optB88-vdW predicts that Bi1 La1 O6 Sn2 (#148) has a hole effective mass (harmonic mean over directions) of 1.452 m0.